Simulation summary

1. In₆TeO₁₂ [R3̄, rhombohedral]: r2SCAN meta-GGA heat of formation -1.72 eV atom⁻¹
2. Ta3SnB [Cmcm]: r2SCAN+rVV10 heat of formation -0.29 eV atom⁻¹
3. Li₂PtSi₃ [P6₃/mmc, hexagonal]: BEEF-vdW heat of formation -0.44 eV atom⁻¹
4. Ba₃Al₂Si₂H₄ [R3̄m, rhombohedral]: r2SCAN+rVV10 heat of formation -0.57 eV atom⁻¹
5. CsPt₂Sn₂ [I4/mmm, tetragonal]: DFT (PBE) heat of formation -0.39 eV atom⁻¹
6. V₂BC [Cmcm, orthorhombic]: r2SCAN+rVV10 heat of formation -0.74 eV atom⁻¹
7. CsPb₂F₅ [I4/mmm, tetragonal]: r2SCAN meta-GGA heat of formation -2.64 eV atom⁻¹
8. LaAuTe [Pnma, orthorhombic]: r2SCAN meta-GGA heat of formation -1.33 eV atom⁻¹
9. Ba2(PO4)I [P21/c]: BEEF-vdW heat of formation -2.78 eV atom⁻¹
10. Ga₄Te [P3̄m1, trigonal]: r2SCAN meta-GGA heat of formation -0.05 eV atom⁻¹
11. cubic Pb₂Sb₂O₇: r2SCAN meta-GGA heat of formation -1.42 eV atom⁻¹
12. Sr₂Sm₈S₉F₁₀ [I4̄m2, tetragonal]: r2SCAN meta-GGA heat of formation -3.34 eV atom⁻¹
13. AlWReO8 [Cm]: r2SCAN meta-GGA heat of formation -2.27 eV atom⁻¹
14. Na₃AuS₂ [R3̄c, rhombohedral]: r2SCAN meta-GGA heat of formation -1.06 eV atom⁻¹
15. ErCoGa₂ [Cmcm, orthorhombic]: r2SCAN meta-GGA heat of formation -0.51 eV atom⁻¹
16. tetragonal Zn₃P₂: r2SCAN meta-GGA heat of formation -0.28 eV atom⁻¹; vs observed: formation enthalpy -159 kJ/mol (tetragonal, 298 K)